CdMgSe2 (#156) was studied in DFT-LDA, where its relative total energy (P-6m2 phase taken as zero) equals -73.53 meV/atom. AuBiSr (#160) was studied in HSE06 hybrid DFT (remark: doubtful: it includes the strain energy of another functional's geometry), where its relative total energy (P-6m2 phase taken as zero) equals 5.74 meV/atom. AsAuCa (#189) was studied in HSE06 hybrid DFT (remark: doubtful: it includes the strain energy of another functional's geometry), where its relative total energy (P-6m2 phase taken as zero) equals 12.47 meV/atom. Within DFT-LDA, HgKRbSb (#164) (remark: doubtful: it includes the strain energy of another functional's geometry) is found to have a relative total energy (P-6m2 phase taken as zero) of -4.45 meV/atom. ZrTe (P63mc) was studied in r2SCAN meta-GGA, where its relative total energy (P-6m2 phase taken as zero) equals 581.1 meV/atom. Within TM, AuGaSc (#44) (remark: doubtful: it includes the strain energy of another functional's geometry) is found to have a relative total energy (P-6m2 phase taken as zero) of -12.08 meV/atom. Within RPA@r2SCAN, 1T-S2Ta (#164) is found to have a relative total energy (P-6m2 phase taken as zero) of 29.75 meV/atom.